Computed values

Crystal	Symmetry	Method	Result
nickel(II) tetrachloroaluminate	C2/c	r²SCAN+U+rVV10	elastic constant C11 28.9 GPa; elastic constant C12 10.1 GPa; elastic constant C13 12.2 GPa; elastic constant C22 14.4 GPa; elastic constant C23 6.1 GPa; elastic constant C33 30.1 GPa
Na2LiBiCl6	R3	r²SCAN+rVV10 shifted to the HSE06 gap	static refractive index n(0) 1.85; ε_inf 3.44; n at 589 nm 1.91; Δn (long-wavelength limit) 0.004; birefringence value (Δn) at λ = 589 nm 0.003; Abbe's number 23
Sr2GaAl3	Pmm2	DFT-r2SCAN	per-atom electron population of the occupied Ga(4s) states 1.2; barycentre of the filled part of the Ga 4s band referenced to the Fermi energy -6.44 eV; per-atom electron population of the occupied Ga(4p) states 2.7; barycentre of the filled part of the Ga 4p band referenced to the Fermi energy -1.85 eV; per-atom electron population of the occupied Al(3p) states 2.6; barycentre of the filled part of the Al 3p band referenced to the Fermi energy -1.84 eV
PtAuGa2	C2/m	DFT-r2SCAN	interband contribution to ε2 at 0.5 eV 31; interband contribution to ε2 at 0.75 eV 19; interband contribution to ε2 at 1 eV 13; interband contribution to ε2 at 1.25 eV 14; interband contribution to ε2 at 1.5 eV 14; interband contribution to ε2 at 2 eV 13
EuNb2O6	Pnma	DFT-HSE06	calculated energy band gap 0.4 eV
Rb4Be3O5	C2/c	DFT-r2SCAN	per-atom electron population of the occupied Rb(4p) states 5.9; barycentre of the filled part of the Rb 4p band referenced to the valence band edge Ev -10.02 eV; per-atom electron population of the occupied O(2p) states 5.2; barycentre of the filled part of the O 2p band referenced to the valence band edge Ev -1.41 eV
Be3Mn4Si3O12Te	P-43n	DFT-HSE06	calculated energy band gap 4.4 eV
TmCr4Al8	I4/mmm	DFT-r2SCAN	plasma frequency ωp 2.17 eV; Fermi-surface rms average of vF 3.21 ×10⁵ m/s; electrical resistivity times electron MFP 35.6 ×10⁻¹⁶ Ω m²; minimum plasma frequency 1.56 eV; maximum plasma frequency 2.42 eV; best-axis ρλ 29.3 ×10⁻¹⁶ Ω m²